We ran rev-vdW-DF2 on a 3-atom Ni cluster on bare β-Si3N4(0001) (lowest form found, unreacted with the surface) (remark: the same calculation in r2SCAN+rVV10 missed its lab check; a cluster changed between flat and heaped in this method; its magnetic state differs between methods; the surface is metastable, as it has a lower form) and found that its binding energy per atom against isolated adatoms (positive if bound) is 0.05 eV, its energy to detach one atom as an isolated adatom is 0.08 eV and its energy per atom relative to the bulk metal is 0.29 eV.

When the reaction Mo(CO)6 → Mo(CO)5* + CO* at a full inhibitor layer of trimethylamine (bound by NMe3 → C3H8N* + ½ H2; 3.4 per nm²), less one molecule per cell, on bare W(110) slab (1.48 nm² surface unit cell, gas-phase pressure of 10 Pa) is calculated with transition-state theory on r²SCAN+rVV10 (remark: not checked against measurements; an upper limit; the inhibitors move aside, over an unknown barrier; with estimated vibrations), the log10 of the reaction probability per collision (250 °C) is 0.0.